First-principles data

Q: What does r2SCAN+D3(BJ) give for InGaPSb (Pmm2) (remark: doubtful: it includes the strain energy of another functional's geometry)?
A: The energy of mixing from Ga2PSb and In2PSb in the P-4m2 structure is 21.84 meV/atom.